[DFT-r2SCAN] wurtz-stannite AgCd2GaS4: net magnetization = 0.00 μB per atom
[DFT-PBE] CaZr4S8 (No. 216): net magnetization = 0.00 μB per atom
[DFT-r2SCAN] K2LaNpO6 (No. 87): net magnetization = 0.00 μB per atom
[r2SCAN+rVV10] Cs2ZnOs(CN)6 (No. 225): net magnetization = 0.00 μB per atom
[DFT-r2SCAN] Na2ZnF4 (No. 55): net magnetization = 0.00 μB per atom
[DFT-r2SCAN] Co2Pt (No. 63): net magnetization = 1.44 μB per atom
[DFT-PBE] CaMn3Fe3P4 (No. 187): net magnetization = 0.72 μB per atom
[r2SCAN+U] Rb2NiScF6 (No. 139) (remark: the magnetic order is undecided): net magnetization = 0.00 μB per atom
[r2SCAN+D4] AgHg2Xe2I5 (No. 8): net magnetization = 0.00 μB per atom
[r2SCAN+rVV10] RbTaReO6 (No. 8): net magnetization = 0.11 μB per atom
[DFT-r2SCAN] K2CoH7 (No. 156): net magnetization = 0.00 μB per atom
[DFT-r2SCAN] Na6Cu9(PO4)8 (No. 2) (remark: the magnetic order is undecided): net magnetization = 0.02 μB per atom
[DFT-r2SCAN] KOs2In9 (No. 191): net magnetization = 0.00 μB per atom
[DFT-r2SCAN] Mn2RhHg (No. 139): net magnetization = 0.00 μB per atom
[r2SCANh] Fr2AgBi (No. 63): net magnetization = 0.00 μB per atom
[r2SCAN+rVV10] RaThBr6 (No. 15): net magnetization = 0.00 μB per atom